First-principles data

compound; system; functional; remark; result
amorphous InGaZnO4 quenched at 3 K/ps; "Ga atom (bonded to 4 O; 3.49 Å from the defect) at interstitial H (charge -1; as H on metal; nearest metals In at 1.9 Å, In at 2.0 Å, Ga at 2.7 Å, Ga at 2.8 Å and Zn at 3.0 Å)"; LAK on r²SCAN geometries; "such values missed their lab check; a learned potential made the glass; usually not the lowest form at this charge; the sign means little, as η is near 1"; quadrupole coupling C_Q of ⁷¹Ga -14.3 MHz
trimethylsiloxy-functionalized α-cristobalite SiO2(101) (2.4 OSiMe3 and 2.4 OH per nm²) with adsorbed NH3; non-dissociative adsorption, θ = 0.61 nm⁻²; r²SCAN+rVV10; one of several forms of this termination; "deformation energy of the surface 0.23 eV; deformation energy of the adsorbate 0.00 eV; interaction energy of the deformed adsorbate and surface -1.00 eV; nonlocal dispersion term of the adsorption energy -0.17 eV; zero-point energy change on adsorption 0.11 eV; highest harmonic wavenumber of the adsorbate 3594 cm-1"